Computed values

NbGa3 (I4/mmm) / vdW-DF-cx / density ρ 8.04 g/cm³ / energy above the convex hull of competing phases -24 meV atom⁻¹ / DOS(E_F) 0.17 per eV per atom